## beta-GaS [P63/mmc], +1.5% uniaxial strain along [11-20], other dimensions held
HSE06+D3 results
average nearest-neighbour interatomic distance: 2.329 Å
shortest S–neighbor distance in the first coordination shell: 2.329 Å
distance from S to its farthest first-shell neighbor: 2.339 Å

## AuPd2In2 [I4mm, No. 107], fixed AuCu2In2 cell
HSE06 results
calculated energy gap: 0.00 eV

## C9H8BrNS [P-1, No. 2]
HSE06+D3 results
calculated energy gap: 3.02 eV

## La3LuBiSb3 [Amm2, No. 38], (001) in-plane biaxial strain of +1.5%, no out-of-plane cell relaxation
PET-OMAD-S (machine-learned potential) results
remark: doubtful: it relaxed to a cell whose proportions differ from the given one's by over 8%
strain energy E_s: 5.310 meV/atom
mean in-plane stress (negative in compression): 1.670 GPa

## LuVPO [Pmma], +2% biaxial strain in the (100) plane
HSE06 results
largest on-site spin moment: 2.177 Bohr magnetons
strain energy E_s: 10.38 meV/atom
mean in-plane stress (negative in compression): 4.655 GPa

## Rb2UBr6 [Fm-3m, No. 225], (001) in-plane biaxial strain of +4.5%
r2SCAN results
mean atomic volume: 38.4 Å³ per atom

## AgCu2 [Cmcm], +3% shear strain between [100] and [010]
HSE06 results
electronic density of states near the Fermi level (within about 0.2 eV): 0.244 states/eV per atom
strain energy E_s: 1.496 meV/atom
shearing stress: 1.251 GPa

## Ge4SiC3 [R3m, No. 160]
LDA (VWN) results
electronic density of states near the Fermi level (within about 0.2 eV): 0.251 states/eV per atom

## Ba3Zn6Al3SiGe2 [C2]
PET-OMat-S (machine-learned potential) results
mean atomic volume: 22.2 Å³ per atom

## CdHgSSe [R3m]
HSE06 results
formation enthalpy: -0.49 eV atom⁻¹

## Fe4PtPdNi2 [Cmmm, No. 65], under 5 GPa pressure
PBEsol+DMFT results
max. long-lived d moment (PM state): 2.305 Bohr magnetons
largest instantaneous d-shell moment m_inst: 2.631 Bohr magnetons

## Co3As [Pm-3n, No. 223]
HISS results
electronic density of states near the Fermi level (within about 0.2 eV): 0.178 states/eV per atom
spin polarisation of the electronic states near the Fermi level: -76.05 %
largest on-site spin moment: 2.086 Bohr magnetons

## ordered ZnAs0.75P1.25 [P1, No. 1]
HSE06 results
mean atomic volume: 21.3 Å³ per atom

## Ti3C2N [Immm, No. 71]
r2SCAN results
distance from C to its farthest first-shell neighbor: 2.155 Å

## ordered BeS0.5Se0.5 [I-42d, No. 122]
HSE06 results
calculated minimum direct energy gap: 3.691 eV
m_h* (harmonic average over directions): 0.545 m_0

## Y2CoMnCSi2 [Cm, No. 8], -3% axial strain in the [001] direction
SevenNet-0 (machine-learned potential) results
mean atomic volume: 15.7 Å³ per atom